First-principles data

We ran transition-state theory on ωB97M-V//r²SCAN+rVV10 on the reaction H2(g) + Cl* → H* + HCl(g) (exchange with a surface group; the molecule's H atom bonds to the surface group's Cl atom, and the rest of the molecule stays on the surface) at a surface In atom on otherwise clean InAs(110) surface (with an H-terminated As neighbour, 1.57 nm² supercell) (remark: not checked against measurements; a lower path may exist) and found that its lg(r/s⁻¹) per free surface site, gas → TS, 1 Torr, 400 °C is -9.5, its lg(r/s⁻¹) per free surface site, gas → TS, 1 Torr, 550 °C is -7.0 and its lg(r/s⁻¹) per free surface site, gas → TS, 1 Torr, 700 °C is -5.3. We ran r²SCAN with semicore states on a Zn atom (bonded to 4 O at 1.97 to 2.11 Å) in a-InGaZnO (In:Ga:Zn = 2:1:3) (quenched, defect-free, sample ID 3) (remark: such values missed their lab check; a learned potential made the glass) and found that its nuclear quadrupole coupling constant C_Q of ⁶⁷Zn is 23.7 MHz.